marcasite-type iron diselenide (space group Pnnm, No. 58)
functional: LDA
calculated energy band gap: 0.32 eV
measured: band gap = 1.0 eV (orthorhombic)